DFT results

compound, case, theory, remark, "O 1s core-level binding energy (CLBE, from the surface's pre-adsorption vacuum level, aligned to one measured peak) [eV]", O 1s binding energy shift relative to the substrate peak [eV]
α-cristobalite SiO2(101) with 4.9 Q³ silanols/nm², "O atom (in C9H17N2O3Zr; bonded to H and O; accepting an H bond from O, donating an H bond to O) of the adsorbed product of the step O-Zr(C5H5)(NMe2)2* + O3 → O-Zr(C5H5)(NMe2)(NMeCH2-OOOH)* (earlier: ZrCp(NMe2)3 binds at O-H and loses NMe2 as HNMe2), θ = 0.61 nm⁻²", HSE06 ΔSCF on r²SCAN+rVV10 geometries, "its lab check passed, but had no case like this; the product may have lower forms; less sure, as electrons probably drifted into a level that the hole pulls down", 539.25, 1.30